Calculated properties

| formula | system | method | remark | result |
|---|---|---|---|---|
| amorphous InGaZnO4 of low density (5.24 g/cm³) | O atom (bonded to 2 In and 1 Ga; 3.91 Å from the defect) at interstitial H (charge -1; as H on metal; nearest metals In at 1.9 Å, In at 2.1 Å, Ga at 3.1 Å, Ga at 3.1 Å and Zn at 3.4 Å) | LAK on r2SCAN geometries | such values missed their lab check; a learned potential made the glass; usually not the lowest form at this charge | ¹⁷O QCC (C_Q) 5.32 MHz |
| amorphous phase of In-Ga-Zn-O with 4:2:3 cation stoichiometry | O atom (bonded to 1 In, 1 Ga and 1 Zn at 1.85 to 2.16 Å), defect-free, quenched sample 5 | DFT-r2SCAN | such values missed their lab check; a learned potential made the glass | ¹⁷O QCC (C_Q) 4.63 MHz; quadrupolar asymmetry parameter η_Q 0.82 |
| amorphous phase of In-Ga-Zn-O with 3:1:2 cation stoichiometry | O atom (bonded to 1 In and 2 Zn at 1.89 to 2.04 Å), defect-free, quenched sample 1 | HSE06 on r2SCAN geometries | such values missed their lab check; a learned potential made the glass | ¹⁷O QCC (C_Q) 4.39 MHz |